Simulation summary

[PBE] ordered SnS₀.₅Te₀.₅ in Cm, (010) surface, d_slab = 8.5 Å: ionisation energy = 4.50 eV
[PBEsol] Hf2Zr2CN3 in R-3m, neutral Zr vacancy, 32-atom cell: density of electronic states g(E) within roughly 0.4 eV on either side of the Fermi level = 0.237 states/eV per atom
[WC] zinc orthosilicate phase II, neutral zinc vacancy defect, 28-atom cell, chemical potentials of the pure elements: energy of formation = 6.67 eV
[PBEsol] P1 Sn1 Sr1 in P4/nmm, neutral strontium vacancy defect, 24-atom cell, chemical potentials of the pure elements: energy of formation = 4.38 eV
[MACE-MPA-0 (machine-learned potential)] Al1 C2 Ga7 O8 in P1: volume per atom = 13.9 A^3/atom
[rev-vdW-DF2] ordered W₀.₇₅Mo₀.₂₅Si₂ in Pmmm, germanium dopant on a silicon site (next to 5 Si and 5 W), 1 of 16 replaced (remark: doubtful: it includes the strain energy of another functional's geometry): substitution energy = 0.84 eV
[PBE+D2] Ge1 N4 Si2 in Cc, neutral nitrogen antisite on the germanium site, 28-atom simulation cell: total magnetic moment per cell = 1 Bohr magnetons, largest single-site spin moment (m_max) = 0.165 Bohr magnetons
[r²SCAN] Ge2 Ni1 Pd1 in Pmn2₁, (100) surface, d_slab = 5.3 Å: work function φ = 4.46 eV